Calculated properties

Sb(BF4)F4 (101) surface (space group Cmcm); r²SCAN+rVV10; surface energy 0.1 J/m2